Computed values

[r²SCAN] ordered Cd0.8Mg0.2S0.6Te0.2Se0.2 in Cm: excess enthalpy over a mechanical mixture of Cm Cd4MgS3Te2 and Cm Cd4MgS3Se2 = 6.784 meV per atom